crystal & space group & case & functional & lowest zone-center optical phonon frequency (negative if imaginary) [cm⁻¹] \\
\hline
Cs$_2$CuAlBr$_6$ & Fm$\bar{3}$m, No. 225 & - & r2SCAN meta-GGA & -38.71 \\
ordered W$_{0.5}$Mo$_{0.5}$SSe & P$\bar{6}$m2, No. 187 & (0001) plane strained biaxially by +1%, remaining dimensions unchanged & r2SCAN+D3(BJ) & 27.15 \\
Ba$_2$PbWO$_6$ & I4/m, No. 87 & - & GGA-PBEsol & -53.44 \\
tetragonal perovskite barium metatitanate & - & (100)-plane biaxial strain: -1.5% & SevenNet-0 (machine-learned potential) & -164.6 \\